Simulation summary

| compound | space group | system | functional | result |
|---|---|---|---|---|
| Ti3CoS6 | R-3 | (11-20) surface, 5.7 Å film | r²SCAN | mean distance to the closest neighbouring atom 2.286 angstrom; film thickness (nucleus to nucleus) 5.515 angstrom; separation of the closest pair of atoms 2.237 angstrom |
| SrCa3Ge2 | Pmc21 | (110) surface, 4.3 Å film | r²SCAN | mean distance to the closest neighbouring atom 3.019 angstrom; film thickness (nucleus to nucleus) 3.053 angstrom; separation of the closest pair of atoms 2.994 angstrom |
| (0001)-oriented InZr₃ surface | P6₃/mmc | 10.3 Å thick layer | r²SCAN | mean distance to the closest neighbouring atom 3.082 angstrom; film thickness (nucleus to nucleus) 7.936 angstrom; separation of the closest pair of atoms 3.057 angstrom |
| (11-20)-oriented TiHfN₂ surface | P6₃/mmc | 7.7 Å thick layer | r²SCAN | mean distance to the closest neighbouring atom 2.079 angstrom; film thickness (nucleus to nucleus) 6.194 angstrom; separation of the closest pair of atoms 1.959 angstrom |
| (100)-oriented GaZn₃Ba surface | I4mm | 4.5 Å thick layer | r²SCAN | mean distance to the closest neighbouring atom 2.653 angstrom; film thickness (nucleus to nucleus) 2.628 angstrom; separation of the closest pair of atoms 2.479 angstrom |
| (11-20)-oriented AuPd₂Pt surface | C2/m | 5.6 Å thick layer | r²SCAN | mean distance to the closest neighbouring atom 2.648 angstrom; film thickness (nucleus to nucleus) 4.197 angstrom; separation of the closest pair of atoms 2.545 angstrom |
| (110)-oriented fluorite-type radium fluoride surface | - | 11.2 Å thick layer | HSE06 | mean distance to the closest neighbouring atom 2.695 angstrom; film thickness (nucleus to nucleus) 8.845 angstrom; separation of the closest pair of atoms 2.645 angstrom |
| Ti2Pt3 | Cmcm | (010) surface, 7.1 Å film | r²SCAN | mean distance to the closest neighbouring atom 2.599 angstrom; film thickness (nucleus to nucleus) 4.644 angstrom; separation of the closest pair of atoms 2.578 angstrom |
| CoSn4 | Ccce | (110) surface, 5.4 Å film | PBEsol | mean distance to the closest neighbouring atom 2.536 angstrom; film thickness (nucleus to nucleus) 3.548 angstrom; separation of the closest pair of atoms 2.494 angstrom |
| (110)-oriented PdPtCo₂ surface | P4/mmm | 7.5 Å thick layer | r²SCAN | mean distance to the closest neighbouring atom 2.589 angstrom; film thickness (nucleus to nucleus) 5.817 angstrom; separation of the closest pair of atoms 2.561 angstrom |
| ZrTi2Nb6 | C2/m | (001) surface, 14.0 Å film | r²SCAN | mean distance to the closest neighbouring atom 2.772 angstrom; film thickness (nucleus to nucleus) 11.75 angstrom; separation of the closest pair of atoms 2.736 angstrom |
| Ni3AgSn2Sb | Cm | (010) surface, 10.3 Å film | r²SCAN | mean distance to the closest neighbouring atom 2.537 angstrom; film thickness (nucleus to nucleus) 8.581 angstrom; separation of the closest pair of atoms 2.495 angstrom |
| SnHf₂Se₆ | C2/m | free-standing 2D crystal, layer count 2 | HSE06+D3 | mean distance to the closest neighbouring atom 2.644 angstrom; separation of the outermost nuclei along the surface normal 9.712 angstrom; mean layer spacing 6.421 angstrom |
| (110)-oriented InPd₄Y₅ surface | P4/mmm | 9.9 Å thick layer | r²SCAN | mean distance to the closest neighbouring atom 2.900 angstrom; film thickness (nucleus to nucleus) 7.679 angstrom; separation of the closest pair of atoms 2.788 angstrom |
| Al₂Ga₂Mn₃ | - | (100)-cut slab, about 8 Å thick, orientation given in the ordered crystal's axes, with thallium in place of the outermost aluminum | PBEsol | mean distance to the closest neighbouring atom 2.545 angstrom; separation of the outermost nuclei along the surface normal 7.919 angstrom; substituent–host NN distance in the slab 2.786 angstrom |
| (110)-oriented Cr₂W₃ surface | P4/mmm | 8.6 Å thick layer | r²SCAN | mean distance to the closest neighbouring atom 2.541 angstrom; film thickness (nucleus to nucleus) 6.605 angstrom; separation of the closest pair of atoms 2.475 angstrom |